Calculations on monoclinic HfS3(001) with a rhombohedral NiS(10-11) overlayer with r2SCAN+rVV10 (remark: this method failed a lab check: work of separation) yield a work of separation per unit area of 0.127 J m⁻².